Calculated properties

compound, symmetry, case, functional, remark, substitution energy [eV]
C2In2VZr3, P3m1, "B incorporated on the C sublattice (B_C) (next to 3 V and 3 Zr), 1 out of 8", r²SCAN+D3(BJ)-ATM, "doubtful: the cells may be in different spin or electronic states, so their differences needn't come from the stated change", 0.47
Al6As5Sb, Pmm2, "Ge incorporated on the Al sublattice (GeAl) (site 1 of 4), 1 out of 12", DFT (LDA), doubtful: it includes the strain energy of another functional's geometry, 1.47
α-O5V2, Pmmn, "Pb incorporated on the vanadium sublattice (Pb_V), 1 out of 8", DFT-r2SCAN, -, 8.02
N2PZr4, Cmcm, "C incorporated on the N sublattice (CN), 1 out of 8", DFT-PBEsol, -, 1.74